{"formula": "GeSi2", "sg": "#12", "case": "neutral silicon vacancy (VSi) (next to 2 Ge and 2 Si), supercell of 36 atoms, under germanium-rich conditions", "xc": "MACE-MPA-0 (machine-learned potential)", "formation enthalpy [eV]": 2.32}
{"formula": "RuWN", "sg": "#129", "xc": "GGA-PBEsol", "heat of formation [eV per atom]": -0.14}
{"formula": "InNaTe2", "sg": "#140", "case": "(101) slab, 5.4 Å thick film", "xc": "PBE0@PBE", "calculated band gap E_g [eV]": 2.45}
{"formula": "Al2Ga2InSb4As", "sg": "#8", "xc": "SevenNet-l3i5 (machine-learned potential)", "bulk elastic modulus [GPa]": 42}
{"formula": "AlGa2PSb2", "sg": "#156", "case": "neutral aluminum vacancy (VAl), 24-site supercell, all Δμ = 0 relative to the elemental phases", "xc": "GGA-PBEsol", "remark": "doubtful: it includes the strain energy of another functional's geometry", "formation enthalpy [eV]": 2.55}
{"formula": "GaInSb2", "sg": "#156", "case": "(11-20) slab, 9.1 Å thick film", "xc": "GGA-PBE", "⟨d_NN⟩ [Å]": 2.724, "distance between the top and bottom atomic planes of the slab [Å]": 7.629, "smallest interatomic separation [Å]": 2.655}
{"formula": "MgScB4", "sg": "Pmmm", "case": "neutral B vacancy (site 1 of 2), 24-atom cell", "xc": "GGA-PBE", "density of electronic states g(E) within roughly 0.4 eV on either side of the Fermi level [states/eV per atom]": 0.291}
{"formula": "SnGe6Pb", "sg": "#156", "case": "bismuth atom occupying a germanium lattice site (BiGe) (site 4 of 6), 1-in-24 replacement", "xc": "PET-OMat-S (machine-learned potential)", "substitution energy [eV]": 0.40}